DFT results

| Compound | Case | Method | Remark | Coverage-induced shift of the transition-state energy from its clean-surface value, both relative to the gas phase [eV] |
|---|---|---|---|---|
| the reaction Mo(Cp)* → Mo* + (Cp)* on Mo(110) precovered with 10.7 O per nm² | 1.12 nm² cell | rev-vdW-DF2 | this method missed its lab check on clean surfaces' barriers; the layer has a lower arrangement that the search missed; the saddle has no imaginary mode on a rigid slab; the layer rearranges into a higher form than its reference, and a lower one may exist; DFT didn't follow the whole path; it binds differently on the clean surface | 2.79 |
| the reaction RhCp(CO)2* → Rh(CO)2* + (Cp)* on Rh(111) precovered with 5.1 H per nm² | 1.57 nm² cell | optB88-vdW//rev-vdW-DF2 | the same calculation in rev-vdW-DF2 missed its lab check on clean surfaces' barriers; only an estimate, as no saddle converged; DFT didn't follow the whole path; the clean surface's value is doubtful; it binds differently on the clean surface | 0.17 |
| bond scission in CNC(CH2)NC* to give CH2CNC* and CN* on Ru(0001) with a pre-existing CH adlayer of density 7.9 nm⁻² | surface cell area 1.02 nm² | RPBE//rev-vdW-DF2 | the layer has a lower arrangement that the search missed; counts from the reactant's rearranged layer | 1.00 |
| reaction Ir(EtCp)(chd)* → Ir(cyclo[C(CHCH3)CHCHCHCH])(chd)* + H* on Ir(211) precovered with 7.7 O per nm² | 1.82 nm² cell, chd: 1,3-cyclohexadiene | rev-vdW-DF2 | this method missed its lab check on clean surfaces' barriers; DFT didn't follow the whole path; it binds differently on the clean surface; the clean surface's value is doubtful | 3.35 |